First-principles data

Mn$_4$SnO$_8$ [No. 12], neutral point defect Vac$_{O}$ (site 1 of 3), vs. pure elements, 26 atoms/cell / TM (remark: not the ground state; doubtful: it includes the strain energy of another functional's geometry) / defect formation enthalpy ΔH$_f$: 3.57 eV
Cr3Si-type Mo$_3$Sn, point defect Ta$_{Mo}$, 1/24 substitution / vdW-DF3-opt1 / N(E) within ~0.4 eV of E$_F$: 0.574 states/eV per atom
Cs$_2$MgCrH$_6$ [No. 164] / LDA / net magnetic moment μ: 0.20 μB per atom
ZrTi2Te6 [P-31m], In substituting for Ti, 1 in 6 / HSE / N(E) within ~0.4 eV of E$_F$: 0.213 states/eV per atom